ZnAu₂Cu₉ (P4/mmm, no. 123) by r2SCAN -> unscreened plasma frequency 7.92 eV, Fermi velocity vF (rms) 10.5 ×10⁵ m/s, ρ·λ 8.47 ×10⁻¹⁶ Ω m², lowest free-carrier plasma energy 7.85 eV, ωp,max 8.05 eV, ρ0λ along the best axis 8.38 ×10⁻¹⁶ Ω m²